PBEsol gives ZrIn2 [I41/amd] an average DOS within approximately ±0.4 eV of the Fermi level of 0.391 states/eV per atom.
AM05 gives tetragonal GaHgIr2 [P4_2/mmc] an average DOS within approximately ±0.4 eV of the Fermi level of 0.508 states/eV per atom.
PBEsol gives tetragonal CuAg2NTe4 [P-42c] an average DOS within approximately ±0.4 eV of the Fermi level of 0.484 states/eV per atom and an energy relative to the ordered I-4 structure of 5.183 meV atom⁻¹.
rev-vdW-DF2 gives monoclinic In4Sc2Te3S5 [Pm] (strained +0.75% in shear between [100] and [010]) an average DOS within approximately ±0.4 eV of the Fermi level of 0.332 states/eV per atom, a strain energy per atom of 0.093 meV atom⁻¹ and a tangential stress of 0.141 GPa.
HSE06 gives tetragonal In3Au12Fe [P4/mmm] an average DOS within approximately ±0.4 eV of the Fermi level of 0.308 states/eV per atom, a degree of spin polarisation around EF of -14.06 % and a largest single-site spin moment (m_max) of 3.346 μ_B.
SCAN gives orthorhombic MoTaSi [Pnma] an average DOS within approximately ±0.4 eV of the Fermi level of 0.626 states/eV per atom.
LDA gives Ga2Al6P6BiSb [Cm] (remark: doubtful: the average over energy may be far from the value at the Fermi level itself, and can even change the other way) an average DOS within approximately ±0.4 eV of the Fermi level of 0.111 states/eV per atom.
r2SCAN gives triclinic Cu2AgCo9 [P-1] (-1.5% (001) biaxial strain) an average DOS within approximately ±0.4 eV of the Fermi level of 0.814 states/eV per atom, a degree of spin polarisation around EF of -69.57 % and a largest single-site spin moment (m_max) of 1.932 μ_B.
PBEsol gives MgCu2SiS2TeSe [Cm] (Cm order with 50% unlike pairs) an average DOS within approximately ±0.4 eV of the Fermi level of 0.187 states/eV per atom and a total energy with respect to the Cm configuration with 67% unlike-atom pairs of 97.59 meV atom⁻¹.
r2SCAN gives orthorhombic Al5Cu6Nb [Cmmm] an average DOS within approximately ±0.4 eV of the Fermi level of 0.360 states/eV per atom.
PBEsol predicts that trigonal SbAl4BAs6 [P3m1] has an average DOS within approximately ±0.4 eV of the Fermi level of 0.314 states/eV per atom.
rev-vdW-DF2 gives orthorhombic SnZrTe10 [Amm2] (at 6 GPa) (remark: doubtful: it relaxed to a cell whose proportions differ from the given one's by over 8%) an average DOS within approximately ±0.4 eV of the Fermi level of 0.498 states/eV per atom.